Simulation summary

| Crystal | Space group | Case | Theory | Remark | Isotropic hyperfine coupling constant of ¹⁷⁷Hf [MHz] | Dipolar ¹⁷⁷Hf hyperfine coupling constant T (A∥ = a_iso + 2T) [MHz] |
|---|---|---|---|---|---|---|
| monoclinic hafnia | P21/c | Nb substituting for Hf paired with Y substituting for Hf, charge -1, spin 1/2, about C1 symmetry, nucleus: Hf with 7 O at 2.06 to 2.25 Å, 3.44 Å from the atom with the most spin | HSE06 hybrid DFT | hardly checked against measurements for such a metal; the isotropic part lacks core polarization | 7.76 | -0.18 |
| tetragonal hafnium silicate | I41/amd | P substituting for Si paired with Ti substituting for Hf, charge 0, spin 1/2, about C2v symmetry, nucleus: Hf with 8 O at 2.11 to 2.27 Å, 3.71 Å from the atom with the most spin, mean of 2 alike | HSE06 hybrid DFT | hardly checked against measurements for such a metal; the isotropic part lacks core polarization | 3.48 | 0.33 |
| ordered Hf0.5Zr0.5O2 | Pc | Si substituting for Hf paired with an interstitial H atom, polar orthorhombic phase, Hf and Zr in alternate (001) planes, charge 0, spin 1/2, about C1 symmetry, nucleus: Hf with 7 O at 2.09 to 2.28 Å, 3.17 Å from the atom with the most spin | DD-PBE0 on HSE06 geometries | this charge is never the stable one; the isotropic part lacks core polarization | 5.07 | 0.54 |